Computed values

With r2SCAN with HSE06's shift, we obtain for amorphous Hf54Y24Al11Ti11 oxide (remark: a learned potential made the glass) a calculated optical gap E_opt from Tauc extrapolation of 4.22 eV and a refractive index at 633 nm of 2.062.
With r2SCAN with HSE06's shift, we obtain for a-Ti0.71Ge0.18Nb0.11O2.05 (remark: a learned potential made the glass) a calculated optical gap E_opt from Tauc extrapolation of 4.17 eV and a refractive index at 633 nm of 2.233.
Calculations on amorphous Ge28Ga8Se50Te14 with r2SCAN with HSE06's shift (remark: a learned potential made the glass; this method failed a lab check: Tauc gap, between like materials) yield a calculated optical gap E_opt from Tauc extrapolation of 1.07 eV.
Calculations on a-La0.76Al0.12Si0.12O1.56 with r2SCAN with HSE06's shift (remark: a learned potential made the glass) yield a calculated optical gap E_opt from Tauc extrapolation of 5.28 eV and a refractive index at 633 nm of 1.988.